1. amorphous SiO2 with 4.1 OH per nm², reaction O-H* + Ru(acac)3 → O-Ru(acac)2* + Hacac (Ru(acac)3 = tris(acetylacetonato)ruthenium) at a full inhibitor layer of acetic acid (bound by AcOH + OH* → C2H3O2* + H2O; 3.4 per nm²), less one molecule per cell,, 1.45 nm² cell: r²SCAN+rVV10 (remark: not checked against measurements; one patch of a glass that a learned potential made; the slab has a lower form; the top may be a constrained point on the way into the layer) transition-state energy (relative to the separated reactants) 0.49 eV
2. NH₂/NH-terminated amorphous Si₃N₄ (4.3 NH₂/nm², 4.3 NH/nm²), reaction Ru(dmbd)(CO)3 → RuC9H10O3(NH2)* (in which the surface's Si-N bond parts, with what it took from the surface in brackets; Ru(dmbd)(CO)3 = tricarbonyl(2,3-dimethylbutadiene)ruthenium) at a full inhibitor layer of acetylacetone (enol) (bound by Hacac + NH2* → C5H7O2* + NH3; 3.4 per nm²), less one molecule per cell,, slab cell with a surface area of 1.16 nm²: HSE06-D3(BJ)//r²SCAN+rVV10 (remark: not checked against measurements; its edge-sharing tetrahedra may be unusually reactive; one patch of a glass that a learned potential made; the slab has a lower form) transition-state energy (relative to the separated reactants) 1.10 eV, activation barrier (from the adsorbed state) 1.81 eV, shift of the transition-state energy by the inhibitor (inhibited less uninhibited surface, each at its best site) 0.20 eV, reaction energy (from the separated reactants to the adsorbed products) 0.65 eV
3. amorphous Al2O3 with 7.2 OH per nm², reaction MoF6 → MoF5* + F* at a full inhibitor layer of ethanol (bound by EtOH + OH* → C2H5O* + H2O; 5.4 per nm²), less one molecule per cell,, 1.11 nm² cell: rev-vdW-DF2//r²SCAN+rVV10 (remark: not checked against measurements; one patch of a glass that a learned potential made; the slab has a lower form) transition-state energy (relative to the separated reactants) 0.75 eV, activation barrier (from the adsorbed state) 1.46 eV, shift of the transition-state energy by the inhibitor (inhibited less uninhibited surface, each at its best site) 2.18 eV
4. bare Mo(110), reaction HfCl4 → HfCl3* + Cl* at a full inhibitor layer of pyridine (bound by pyridine → C5H4N* + ½ H2; 4.6 per nm²), less one molecule per cell,, 1.54 nm² cell: rev-vdW-DF2//r²SCAN+rVV10 (remark: not checked against measurements; an unconfirmed saddle; the inhibitors move aside, over an unknown barrier) transition-state energy (relative to the separated reactants) -0.62 eV, activation barrier (from the adsorbed state) 0.58 eV, shift of the transition-state energy by the inhibitor (inhibited less uninhibited surface, each at its best site) 2.22 eV
5. Si₃₀C₁₀O₅₅H₃₀ model of organosilicate glass (SiCOH) with a methyl-to-silicon ratio of 1:3, reaction Si-CH3 + HCl → Si-Cl + CH4 of one molecule with one Si-CH3 bond, scission of a representative 1.84 Å bond, with 3 O and 1 C around the attacked silicon and 3 H and 1 Si around the leaving carbon, whose other bonds lie 107°, 113° and 114° from it: r²SCAN+rVV10 (remark: barely checked against measurements; the glass is a bond-switching model; probably about 0.2 eV too low, to judge by coupled cluster on molecules) transition-state energy (relative to the free gas and the empty glass) 1.68 eV, activation barrier (from the molecule's lowest state beside the bond) 2.08 eV
6. Si(100)-(2×1), with one H on each dimer atom, carrying the product of Si-H* + MoCl5 → Si-MoCl4* + HCl, reaction MoCl4* + H2 → MoHCl3* + HCl, slab cell with a surface area of 1.18 nm²: HSE06-D3(BJ)//r²SCAN+rVV10 with a CCSD(T) cluster correction (remark: not checked against measurements) transition-state energy (relative to the separated reactants) 0.81 eV, reaction energy (from the separated reactants to the adsorbed products) 0.53 eV, reaction energy (from the separated reactants to the separated products) 0.72 eV, desorption energy of the gaseous product 0.19 eV
7. amorphous HfO2 with 6.7 OH per nm², reaction Hf(NMe2)4 → HfC8H24N4(H)* (in which the surface's O-H bond parts, with what it took from the surface in brackets; Hf(NMe2)4 = tetrakis(dimethylamido)hafnium) at a full inhibitor layer of CF3COOH (bound by CF3COOH + OH* → C2O2F3* + H2O; 4.2 per nm²), less one molecule per cell,, 1.19 nm² cell: rev-vdW-DF2//r²SCAN+rVV10 (remark: not checked against measurements; from a constrained structure, not a true saddle; one patch of a glass that a learned potential made) transition-state energy (relative to the separated reactants) -0.53 eV, activation barrier (from the adsorbed state) 0.18 eV, shift of the transition-state energy by the inhibitor (inhibited less uninhibited surface, each at its best site) 1.34 eV
8. clean Co(0001), reaction MoO2Cl2 → MoOCl2* + O* at a full inhibitor layer of (dimethylamino)trimethylsilane (bound by SiMe3(NMe2) → SiC5H14N* + ½ H2; 2.0 per nm²), slab cell with a surface area of 1.47 nm²: optB88-vdW//r²SCAN+rVV10 (remark: not checked against measurements; its electronic state is in doubt) transition-state energy (relative to the separated reactants) -1.62 eV, activation barrier (from the adsorbed state) 0.87 eV, shift of the transition-state energy by the inhibitor (inhibited less uninhibited surface, each at its best site) -0.12 eV
9. hydrogenated a-SiCN containing 39 atom % H (Si₃₆N₂₂C₂₈H₅₄ supercell), reaction Si-C + H2O → Si-OH + H-C of one molecule with one Si-C bond, at a representative 1.85 Å Si–C bond, attacked Si coordinated by 1 H, 1 N and 2 C, leaving C by 1 H and 3 Si at 106°, 110° and 116° to the bond: r²SCAN+rVV10 (remark: barely checked against measurements; the glass is a bond-switching model; probably about 0.2 eV too low, to judge by coupled cluster on molecules) transition-state energy (relative to the free gas and the empty glass) 2.37 eV, activation barrier (from the molecule's lowest state beside the bond) 3.03 eV
10. bare TiN(100), reaction Ru(tmm)(CO)3 → Ru(tmm)(CO)2* + CO* (Ru(tmm)(CO)3 = tricarbonyl(trimethylenemethane)ruthenium) at a full inhibitor layer of methanethiol (bound by MeSH → CH3S* + ½ H2; 6.2 per nm²), less one molecule per cell,, 1.78 nm² cell: rev-vdW-DF2//r²SCAN+rVV10 (remark: not checked against measurements; an unconfirmed saddle; other bonds change too) transition-state energy (relative to the separated reactants) 2.27 eV, activation barrier (from the adsorbed state) 2.43 eV, shift of the transition-state energy by the inhibitor (inhibited less uninhibited surface, each at its best site) 2.57 eV
11. bare Ru(0001), reaction [C4H7O]* + HfCp(NMe2)3 → NMe2* + [C4H7O]Hf(C5H5)(NMe2)2* (HfCp(NMe2)3 = (cyclopentadienyl)tris(dimethylamido)hafnium) at a full inhibitor layer of butanal (bound by butanal → C4H7O* + ½ H2; 3.8 per nm²), 1.57 nm² cell: r²SCAN+rVV10 (remark: not checked against measurements; an unconfirmed saddle) transition-state energy (relative to the separated reactants) 1.79 eV, activation barrier (from the adsorbed state) 2.56 eV
12. Cu₂O(100) surface bearing 5.6 bridging OH groups per nm², representing the native oxide of copper, reaction Ru(tmm)(CO)3 → Ru(tmm)(CO)2* + CO (Ru(tmm)(CO)3 = tricarbonyl(trimethylenemethane)ruthenium) at a full inhibitor layer of 3-hexyne (bound by hexyne + H* → C6H11*; 2.8 per nm²), less one molecule per cell,, slab cell with a surface area of 1.43 nm²: HSE06-D3(BJ)//r²SCAN+rVV10 (remark: not checked against measurements) transition-state energy (relative to the separated reactants) 1.36 eV, activation barrier (from the adsorbed state) 2.26 eV, shift of the transition-state energy by the inhibitor (inhibited less uninhibited surface, each at its best site) 0.34 eV, reaction energy (from the separated reactants to the adsorbed products) 0.93 eV, reaction energy (from the separated reactants to the separated products) 1.26 eV